Computed values

Crystal & Symmetry & Case & Theory & Remark & Result \\
\hline
Hg$_3$ZnSe$_2$TeS & Pm, #6 & biaxial ε$_∥$ = -2%, (001) plane & AM05 & - & strain energy 5.377 meV per atom; direction-averaged in-plane stress σ$_{ip}$ (positive for tension) -1.519 GPa \\
Ti$_3$HfCN$_3$ & R3m, #160 & biaxial ε$_∥$ = +3%, (0001) plane & PET-OMAD-S (machine-learned potential) & - & strain energy 24.50 meV per atom; direction-averaged in-plane stress σ$_{ip}$ (positive for tension) 12.88 GPa \\
Cu$_2$InAlO$_4$ & P$\bar{3}$m1, #164 & uniaxial strain ε = +3.6% along [1$\bar{1}$00] & LDA & - & strain energy 6.886 meV per atom; uniaxial stress (tension positive) 5.242 GPa \\
BaCaTi2O6 & P4/mmm & -0.75% biaxial strain in the (001) plane & rigid-ion Morse (force field) & - & strain energy 1.115 meV per atom; direction-averaged in-plane stress σ$_{ip}$ (positive for tension) -1.992 GPa \\
InGaPSb & P3m1 & +2.4% biaxial strain in the (0001) plane & PBE & - & strain energy 11.17 meV per atom; direction-averaged in-plane stress σ$_{ip}$ (positive for tension) 2.591 GPa \\
AgCu$_5$I$_6$ & Pm, #6 & [010] axis strained by +1.5%, remaining dimensions unchanged & SevenNet-l3i5 (machine-learned potential) & - & strain energy 1.097 meV per atom; uniaxial stress (tension positive) 0.794 GPa \\
antifluorite Li$_2$Te & - & uniaxial strain ε = -4.5% along [001] & PET-OMAD-S (machine-learned potential) & - & strain energy 4.886 meV per atom; uniaxial stress (tension positive) -1.670 GPa \\
α-quartz SiO$_2$ & P3$_2$21, #154 & biaxial ε$_∥$ = +1.2%, (10$\bar{1}$0) plane & PET-MAD-S 1.6 (machine-learned potential) & - & strain energy 1.223 meV per atom; direction-averaged in-plane stress σ$_{ip}$ (positive for tension) 1.281 GPa \\
WMo$_3$SeTe$_7$ & Pm, #6 & biaxial ε$_∥$ = +2.4%, (001) plane & r2SCAN+D3(BJ) & doubtful & strain energy 12.75 meV per atom \\
MgRh$_6$P$_4$ & P$\bar{6}$m2, #187 & biaxial ε$_∥$ = +1%, (0001) plane & PET-MAD-S 1.6 (machine-learned potential) & - & strain energy 2.235 meV per atom; direction-averaged in-plane stress σ$_{ip}$ (positive for tension) 2.547 GPa \\
TiSnSe$_4$ & - & nanosheet, ε$_{biax}$ = +4.8% in plane & PBE & - & strain energy 35.48 meV per atom; average in-plane stress (tensile positive) 2.707 N/m \\
SnSiO$_4$ & C2, #5 & biaxial ε$_∥$ = -1%, (001) plane & MACE-MPA-0 (machine-learned potential) & - & strain energy 0.649 meV per atom; direction-averaged in-plane stress σ$_{ip}$ (positive for tension) -0.558 GPa \\
TiTaMo$_6$ & P4/mmm, #123 & uniaxial strain ε = +2% along [100] & EAM (force field) & - & strain energy 5.467 meV per atom; uniaxial stress (tension positive) 5.512 GPa \\
2H-AlP & - & uniaxial strain ε = +2% along [11$\bar{2}$0] & PBE & - & strain energy 3.092 meV per atom; uniaxial stress (tension positive) 2.392 GPa \\
GaBNP & P$\bar{6}$m2, #187 & biaxial ε$_∥$ = -2.4%, (0001) plane & PBE+D3(BJ) & - & strain energy 33.30 meV per atom; direction-averaged in-plane stress σ$_{ip}$ (positive for tension) -15.74 GPa \\
cubic CsPbCl3 & Pm-3m & +1.6% biaxial strain in the (111) plane, other dimensions held & PBEsol & - & strain energy 2.544 meV per atom; direction-averaged in-plane stress σ$_{ip}$ (positive for tension) 0.794 GPa \\